First-principles data

| Crystal | System | Functional | Remark | Ru 3d5/2 core-level binding energy relative to E_F (calibrated against one experimental peak) [eV] | ΔE_B(Ru 3d5/2) relative to the substrate line [eV] |
|---|---|---|---|---|---|
| Ru(0001) (clean surface) | surface Ru atom (bonded to 9 Ru, and to C of the adsorbate; 0.2 Å above the adsorbate-free surface's top heavy atom; one of 2 alike) beside the adsorbed product of the step W(CO)6 → W(CO)5* + CO*, at a coverage of 0.99/nm² | PBEsol ΔSCF on r2SCAN+rVV10 geometries | its lab check passed, but had no case like this; the product may have lower forms | 279.70 | -0.29 |